Simulation summary

free pair of neutral chromium and thallium atoms, lowest electronic state found, relative to the separated-atom limit
functional: scalar-relativistic LDA
remark: not checked against measurements
interaction energy at a separation of 0.7 Å: 764.0 eV
interaction energy at a separation of 0.8 Å: 449.8 eV
interaction energy at a separation of 0.9 Å: 277.3 eV

4H-carborundum, O on the C site, 4H phase, O displaced from the C h site on relaxation, charge-neutral defect, isotropic average
functional: r2SCAN + T-matrix and Boltzmann transport
remark: this method missed its lab check; rough, as it's largely extrapolated to long waves; rough, as a distortion around the defect is nearly unstable
κ$_{lat}$(300 K) at a defect concentration of 1×10²¹ cm⁻³: 30.0 W m⁻¹ K⁻¹

a-WO$_3$ with 4.1 OH/nm² (W native oxide model), reaction O-H* + Hf(NMe2)4 → O-Hf(NMe2)3* + HNMe2 (Hf(NMe2)4 = tetrakis(dimethylamido)hafnium) at a full inhibitor layer of acetic acid (bound by AcOH + OH* → C2H3O2* + H2O; 3.4 per nm²), 10 Pa gas pressure, 1.46 nm² cell
functional: transition-state theory on HSE06-D3(BJ)//r2SCAN+rVV10
remark: not checked against measurements; from a constrained structure, not a true saddle; its electronic state is in doubt; may be too low, as electrons probably enter the slab's coarsely sampled conduction band; one patch of a glass that a learned potential made; the true top may be higher; with estimated vibrations
log10 of the net rate per site in s⁻¹ at 150 °C, ignoring competing reactions: -2.7
log10 of the net rate per site in s⁻¹ at 250 °C, ignoring competing reactions: -3.2
log10 of the net rate per site in s⁻¹ at 350 °C, ignoring competing reactions: -3.5

polar orthorhombic (space group No. 29) HfO$_2$ co-substituted with La (12.5% of cation sites) and Ge (6.25% of cation sites) plus compensating O-site vacancies (3.12% of O sites), mechanically free, single Hf$_{26}$La$_4$Ge$_2$O$_{62}$ SQS, monodomain, long axis as 1, polarization as 3, sign of P taken from the fluorite reference
functional: PBEsol
remark: not checked against measurements; the polar phase is strongly distorted; uncertain, as one strain is very soft
33 component of the piezoelectric strain tensor d: -2.1 pm/V
31 component of the piezoelectric strain tensor d: -6.4 pm/V
32 component of the piezoelectric strain tensor d: 2.4 pm/V
15 component of the piezoelectric strain tensor d: -14.2 pm/V
24 component of the piezoelectric strain tensor d: 9.3 pm/V

pseudomorphic Os/W(110)
functional: r2SCAN+rVV10
lower principal misfit strain (positive if stretched) (against its own hcp (0001)): -5.5 %
higher principal misfit strain (positive if stretched) (against its own hcp (0001)): 15.8 %
epitaxial strain relative to bcc (110) at the same volume per atom (positive = tensile): 4.3 %

Na single atom on pristine 1T-phase PtS$_2$ monolayer, free-standing
functional: rev-vdW-DF2 on r2SCAN+rVV10 geometries
remark: not checked against measurements
penetration barrier through the sheet from the landing site: 4.61 eV

(0001) face of beta-Si$_3$N$_4$ bearing 6.0 chlorine atoms and 6.0 NH groups per square nanometer, etch step (*N)2(*NH)SiCl + HF(g) → (*N)2(*NH)SiF + HCl(g) (HF replacing Cl), 1.50 nm² slab model
functional: HSE06-D3(BJ)//r2SCAN+rVV10 with a ωB97M-V cluster correction
remark: r2SCAN+rVV10 missed its lab check on barriers
energy barrier from the adsorbed reactants to the transition state: 1.79 eV
transition-state energy relative to the separated reactants: 1.64 eV
reverse barrier from the adsorbed products: 2.40 eV

zirconium boride (ZrB$_2$) in #191, Co on the B site, chemical-potential range limited by precipitation of the pure elements or by vacancies forming spontaneously, without other compounds as competing phases
functional: r²SCAN
remark: not checked against measurements; may not be converged with the cell's size
dissolution energy of Co from bulk Co (Zr-rich): 1.38 eV
dissolution energy of Co from bulk Co (B-rich): 2.98 eV

bare TiSi$_2$ (001) substrate (C54 phase), F atom (bonded to C, and to Ti of the surface) of intact adsorbed hexafluoroacetylacetone (enol), adsorbate coverage of 0.64 per nm²
functional: RPBE ΔSCF on r2SCAN+rVV10 geometries
remark: its lab check passed, but had no case like this; the thin slab distorts; the surface is metastable, as it has a lower form
F 1s BE (vs. E$_F$, one-point calibration to experiment): 688.17 eV

corundum (aluminum(III) oxide), C at an interstitial site, charge +3, spin 1/2, about C1 symmetry, nucleus: Al with 6 O at 1.75 to 2.17 Å, 2.43 Å from the atom with the most spin
functional: PBEsol on HSE06 geometries
remark: a lower, rearranged state exists; the isotropic part lacks core polarization
a$_{iso}$(²⁷Al): 21.9 MHz
axial part b of the aluminum-27 hyperfine interaction (A∥ = A$_{iso}$ + 2b): 1.55 MHz

free-standing HfO$_2$ slab (parent phase: tetragonal P42/nmc, orientation: (001), cation layers: 6), indices defined for lattice constants 3.6, 3.6, 5.2 Å, nothing adsorbed
functional: LDA on r2SCAN+rVV10 geometries
remark: not checked against measurements
surface energy (mean of both faces): 1.75 J/m^2
E − E(bulk monoclinic P21/c): 576.9 meV per cation
bulk energy of the parent phase with respect to monoclinic P21/c bulk: 114.6 meV per cation
magnitude of the vacuum-level offset between the two faces: 0.00 eV

initially bare Ir(111), after adsorbing 1.3 Cl per nm², 0.76 nm² cell
functional: r2SCAN+rVV10
average Bader charge, before surface modification, on surface Ir atoms that receive 1 added Cl: -0.07 e
mean net atomic charge (Bader) after modification, surface Ir with 1 added Cl neighbors: 0.05 e
average backbond length to Ir before the modification for surface Ir bound to 1 of the added Cl (intact backbonds only): 2.699 Å
mean Ir–Ir back-bond length after modification, intact back bonds of surface Ir bonded to 1 added Cl: 2.721 Å